Computed values

Formula; Symmetry; System; Method; Remark; Result
MnAl6Si2 (manganese aluminum silicide); P-62m; (10-10) face, 5.9 Å film; r2SCAN meta-GGA; -; net magnetic moment μ 0.19 Bohr magnetons per atom
Ti2ZrMoSe8 (titanium zirconium molybdenum selenide); C2/m; -; HSE06 hybrid DFT; doubtful: it includes the strain energy of another functional's geometry; E_f -1.11 eV atom⁻¹
Hf2TiCrN4 (hafnium titanium chromium nitride); I-4m2; (100) face, 6.6 Å film; r²SCAN+rVV10; -; "density of states N(E) averaged over approximately EF ± 0.2 eV 0.227 states/eV per atom; largest on-site spin moment 3.137 Bohr magnetons"
V2CSi; P6_3/mmc; neutral Si_V, 32-atom cell, from the pure elements; PET-OMat-S (machine-learned potential); -; ΔEf 3.32 eV
Fe5Co; P-3m1; Zn substituting for Co, 12.5% Zn; r2SCAN meta-GGA; doubtful: the cells may be in different spin or electronic states, so their differences needn't come from the stated change; mean dopant-site bond length (CN = 12) 2.557 Å
Mg2Ag3Cd3; P-6m2; Au substituting for Cd, 1 in 9; PET-OMAD-S (machine-learned potential); -; ΔE_sub -0.59 eV
UAsS; I4/mmm; (100) face, 5.7 Å film; HSE06 hybrid DFT; doubtful: it includes the strain energy of another functional's geometry; surface energy γ 0.95 J/m²
AuSn4Sb (gold tin antimonide); C2/c; (001) face, 8.8 Å film; GGA-PBEsol; -; surface energy γ 0.44 J/m²
Mg2SnZnO4 (magnesium tin zinc oxide); Pm; -; DFT-LDA; doubtful: it includes the strain energy of another functional's geometry; E_f -2.14 eV atom⁻¹
MgZr3N (magnesium zirconium nitride); Cmcm; neutral Zr_Mg, 30-atom cell, from the pure elements; HSE06 hybrid DFT; doubtful: it includes the strain energy of another functional's geometry; ΔEf 0.30 eV
CsYMnBr6 (cesium yttrium manganese bromide); P312; (11-20) face, 14.0 Å film; r2SCAN meta-GGA; -; ionisation energy 6.62 eV
HfNb4N5; I4/m; (100) surface, 7.0 Å film; r2SCAN meta-GGA; -; workfunction 3.11 eV
Li4HfTi3Rh4Pb4; P-43m; -; ωB97X; -; optical transition energy (median) 7.652 eV
Ti2NbZn intermetallic; I4/mmm; neutral N_i, 36-atom cell; HSE06 hybrid DFT; -; density of states N(E) averaged over approximately EF ± 0.4 eV 0.650 states/eV per atom
Y2ZrRh3 intermetallic; P-3m1; (10-10) face, 4.1 Å film; HSE06 hybrid DFT; -; theoretical band-gap energy 0.00 eV
VNiSi (vanadium nickel silicide); Pnma; (100) face, 5.9 Å film; r2SCAN meta-GGA; -; density of states N(E) averaged over approximately EF ± 0.2 eV 0.679 states/eV per atom
Pb4SnSSe4; R3m; P_S, 1 in 4; r2SCAN meta-GGA; doubtful; ΔE_sub 1.54 eV
Ti5Si; R32; (10-10) surface, 4.3 Å film; BEEF-vdW; -; density of states N(E) averaged over approximately EF ± 0.2 eV 1.296 states/eV per atom
Hf2Ta3VC6; C2/m; (100) surface, 9.4 Å film; HSE12s; -; density of states N(E) averaged over approximately EF ± 0.2 eV 0.328 states/eV per atom
SrLi2AlSe4 (strontium lithium aluminum selenide); I222; -; GGA-PBEsol; -; theoretical band-gap energy 0.00 eV
SrPt3Si2 (strontium platinum silicide); P6_3/mmc; (10-10) face, 7.2 Å film; HSE06 hybrid DFT; doubtful: it includes the strain energy of another functional's geometry; surface energy γ 1.49 J/m²
double perovskite Sr2YSbO6; -; (010) face, 8.8 Å film; r²SCAN+SOC; doubtful: it includes the strain energy of another functional's geometry; surface energy γ 1.36 J/m²
MoPd5 intermetallic; P-62m; -; PET-OMAD-S (machine-learned potential); without LO-TO splitting; highest optical phonon frequency at Γ 232 cm^-1
Cs2ZrCl6; Fm-3m; neutral Zr interstitial, 36-atom cell; GGA-PBEsol; doubtful: the moment doesn't fit the electron count, so bands are partly filled on this k-mesh; "total spin magnetic moment of the cell 2.234 Bohr magnetons; largest on-site spin moment 0.875 Bohr magnetons"